We ran SevenNet-l3i5 (machine-learned potential) on Pb$_{2}$FeTaO$_{6}$ in Fm$\bar{3}$m (uniaxially strained by +2% along [111]) (remark: not the ground state) and found that its strain energy is 3.231 meV/atom and its applied uniaxial stress (σ > 0 for tension) is 3.924 GPa.

We ran PBEsol on Ge3Si5 in Cmm2 (-0.8% uniaxial strain along [010]) and found that its strain energy is 0.629 meV/atom and its applied uniaxial stress (σ > 0 for tension) is -1.182 GPa.

When Ti$_{2}$Ni$_{2}$Cu$_{2}$Al$_{9}$ in P3m1 (shear strain of +1.12% between the [0001] and [11$\bar{2}$0] directions) is calculated with EAM (force field), the strain energy is 0.059 meV/atom and the stress in shear is 0.100 GPa.

We ran GFN1-xTB (tight binding) on Ga3PAs2 in Cm (-2.4% uniaxial strain along [001]) and found that its strain energy is 3.083 meV/atom and its applied uniaxial stress (σ > 0 for tension) is -1.762 GPa.

We ran PBE+D3(BJ) on MgSn3O4 in Cm (-1.2% uniaxial strain along [001]) and found that its strain energy is 0.476 meV/atom and its applied uniaxial stress (σ > 0 for tension) is -0.825 GPa.

When half-Heusler LiMgP ([110] axis strained by +1%, remaining dimensions unchanged) is calculated with PET-OMat-S (machine-learned potential), the strain energy is 0.620 meV/atom and the applied uniaxial stress (σ > 0 for tension) is 1.078 GPa.

When Mo$_{3}$InTe$_{3}$ in P6$_{3}$/m ((0001) in-plane biaxial strain of +3%, no out-of-plane cell relaxation) is calculated with PET-OMAD-S (machine-learned potential), the strain energy is 8.114 meV/atom and the average in-plane stress (tensile positive) is 1.571 GPa.

We ran MEAM (force field) on fcc Ni (under biaxial strain of +1.5% in the (001) plane) and found that its strain energy is 3.593 meV/atom and its average in-plane stress (tensile positive) is 3.553 GPa.

When FeB$_{2}$ in P6/mmm (uniaxially strained by -1.2% along [0001]) is calculated with CHGNet 0.3.0 (machine-learned potential), the strain energy is 0.678 meV/atom and the applied uniaxial stress (σ > 0 for tension) is -2.071 GPa.

When CaMgZn4As4 in P2/m (-3.6% biaxial strain in the (001) plane, other dimensions held) is calculated with PET-OMAD-S (machine-learned potential), the strain energy is 26.07 meV/atom and the average in-plane stress (tensile positive) is -6.447 GPa.

When SnBi4Te7 in P-3m1 (+1.2% biaxial strain in the (0001) plane) is calculated with GFN1-xTB (tight binding), the strain energy is 1.377 meV/atom and the average in-plane stress (tensile positive) is 0.627 GPa.

We ran PET-OMat-S+D3(BJ) (machine-learned potential) on ordered LiCl$_{0.75}$Br$_{0.25}$ in C2/m (under biaxial strain of +1.2% in the (010) plane) and found that its strain energy is 1.086 meV/atom and its average in-plane stress (tensile positive) is 0.860 GPa.

We ran CHGNet 0.3.0 (machine-learned potential) on Ti$_{4}$C$_{3}$N in R$\bar{3}$m (under biaxial strain of +2.4% in the (0001) plane) and found that its strain energy is 12.66 meV/atom and its average in-plane stress (tensile positive) is 8.153 GPa.

When ordered GaSe$_{0.75}$S$_{0.25}$ in P3m1 (under biaxial strain of -2% in the (0001) plane) is calculated with SevenNet-0+D3(BJ) (machine-learned potential), the strain energy is 6.115 meV/atom and the average in-plane stress (tensile positive) is -2.156 GPa.

We ran LDA on Al$_{2}$NP in R3m (under biaxial strain of -1.2% in the (0001) plane) and found that its strain energy is 3.209 meV/atom and its average in-plane stress (tensile positive) is -2.833 GPa.

We ran PBEsol on Li$_{2}$TaNbO$_{6}$ in R$\bar{3}$ (under biaxial strain of -1.5% in the (0001) plane) and found that its strain energy is 4.178 meV/atom and its average in-plane stress (tensile positive) is -3.845 GPa.

When an isolated sheet of PtSe$_{2}$ (uniaxial ΔL/L$_{0}$ = -1.2% along the in-plane direction orthogonal to a shortest lattice vector) is calculated with PBE, the strain energy is 1.342 meV/atom, the uniaxial membrane stress (negative in compression) is -0.794 N/m and the hole effective mass m$_{h}$* harmonically averaged over directions is 3.135 mₑ.

When In$_{3}$Al$_{2}$BN$_{6}$ in P31m ([0001] axis strained by +1%, remaining dimensions unchanged) is calculated with PBE, the strain energy is 1.302 meV/atom and the applied uniaxial stress (σ > 0 for tension) is 3.604 GPa.

When HfZr$_{2}$TiO$_{8}$ in Pm (under biaxial strain of +2.4% in the (001) plane) is calculated with PET-MAD-S 1.6 (machine-learned potential), the strain energy is 8.282 meV/atom and the average in-plane stress (tensile positive) is 4.623 GPa.

We ran rigid-ion Morse (force field) on ordered Ge$_{0.5}$Si$_{0.5}$O$_{2}$ in I4$_{1}$md (uniaxially strained by +1% along [110]) and found that its strain energy is 0.936 meV/atom and its applied uniaxial stress (σ > 0 for tension) is 3.310 GPa.

We ran PET-OMAD-S (machine-learned potential) on a sheet of SnO (+4% uniaxial strain along a shortest lattice vector, other dimensions held) and found that its strain energy is 6.725 meV/atom and its uniaxial membrane stress (negative in compression) is 1.466 N/m.

When HfZr3O8 in Pmm2 (-0.8% biaxial strain in the (100) plane) is calculated with PBE, the strain energy is 1.176 meV/atom and the average in-plane stress (tensile positive) is -2.077 GPa.

When rocksalt AgCl in Fm$\bar{3}$m (under biaxial strain of +3% in the (110) plane) is calculated with PBE, the strain energy is 3.883 meV/atom and the average in-plane stress (tensile positive) is 1.009 GPa.

When Ba$_{3}$ZrSn$_{2}$O$_{9}$ in P4/mmm (uniaxially strained by +0.5% along [001]) is calculated with rigid-ion Morse (force field), the strain energy is 0.276 meV/atom and the applied uniaxial stress (σ > 0 for tension) is 1.234 GPa.

We ran PBEsol on InAl$_{5}$Sb$_{6}$ in C222 (uniaxially strained by +1.2% along [100]) and found that its strain energy is 0.674 meV/atom and its applied uniaxial stress (σ > 0 for tension) is 0.615 GPa.

When Li$_{6}$O$_{2}$ClBr in P4/mmm (under biaxial strain of -1% in the (001) plane) is calculated with LDA, the strain energy is 0.901 meV/atom and the average in-plane stress (tensile positive) is -1.272 GPa.

When Ge2SSe in Pmn21 (-1.5% uniaxial strain along [100], other dimensions held) is calculated with rev-vdW-DF2, the strain energy is 1.478 meV/atom and the applied uniaxial stress (σ > 0 for tension) is -1.407 GPa.

We ran RPBE on ordered Sn$_{0.25}$Si$_{0.25}$Ge$_{0.5}$ in P$\bar{4}$m2 (under biaxial strain of +1% in the (001) plane) and found that its strain energy is 1.624 meV/atom and its average in-plane stress (tensile positive) is 0.966 GPa.

When PbB2GeO6 in R-3 (+3% biaxial strain in the (0001) plane) is calculated with PBE, the strain energy is 16.15 meV/atom and the average in-plane stress (tensile positive) is 7.498 GPa.

When ordered In$_{0.75}$Ga$_{0.25}$P in R3m (uniaxially strained by +1.5% along [0001]) is calculated with GFN1-xTB (tight binding), the strain energy is 1.737 meV/atom and the applied uniaxial stress (σ > 0 for tension) is 1.484 GPa.

When ScInAl$_{2}$N$_{4}$ in P2/m (under biaxial strain of +1% in the (001) plane) is calculated with PET-OMat-S (machine-learned potential), the strain energy is 3.105 meV/atom and the average in-plane stress (tensile positive) is 4.665 GPa.

We ran MACE-MPA-0 (machine-learned potential) on ordered Hf$_{0.6}$Ti$_{0.4}$N in R$\bar{3}$m (under biaxial strain of -0.8% in the (0001) plane) and found that its strain energy is 2.030 meV/atom and its average in-plane stress (tensile positive) is -3.751 GPa.